cubic Mg3CTe (No. 221) (under biaxial strain of +1.6% in the (001) plane) was studied in PET-OMat-S (machine-learned potential), where its strain-induced change in total energy equals 3.707 meV/atom and its direction-averaged in-plane stress σip (positive for tension) equals 1.957 GPa. Within DFT (LDA), stannite Cu2CdSnSe4 (I-42m) (+1% biaxial strain in the (001) plane) is found to have a strain-induced change in total energy of 0.987 meV/atom and a direction-averaged in-plane stress σip (positive for tension) of 0.681 GPa. Within SevenNet-l3i5 (machine-learned potential), cubic perovskite KTaO3 (under biaxial strain of -1% in the (001) plane) is found to have a strain-induced change in total energy of 3.844 meV/atom and a direction-averaged in-plane stress σip (positive for tension) of -4.804 GPa. trigonal PtS2 (No. 164) (under biaxial strain of +0.8% in the (0001) plane) was studied in GFN1-xTB (tight binding), where its strain-induced change in total energy equals 0.347 meV/atom and its direction-averaged in-plane stress σip (positive for tension) equals 0.336 GPa. Within DFT-PBEsol, Sn3S2Se (P-3m1) (+3.6% shear strain between [0001] and [1-100]) is found to have a strain-induced change in total energy of 5.360 meV/atom and a shearing stress of 1.966 GPa. Within PET-OMat-S (machine-learned potential), alumotantite (AlTaO4) (under biaxial strain of -3% in the (100) plane, other dimensions fixed) is found to have a strain-induced change in total energy of 33.55 meV/atom and a direction-averaged in-plane stress σip (positive for tension) of -18.63 GPa. KF (Fm-3m) (+2% uniaxial strain along [001], other dimensions held) was studied in r2SCAN+D3(BJ)-ATM, where its strain-induced change in total energy equals 1.742 meV/atom and its uniaxial stress (+ tensile, − compressive) equals 1.437 GPa. Within PET-OMat-S (machine-learned potential), cubic Mn4N (No. 221) (under biaxial strain of +2.4% in the (111) plane) is found to have a strain-induced change in total energy of 10.71 meV/atom and a direction-averaged in-plane stress σip (positive for tension) of 5.992 GPa.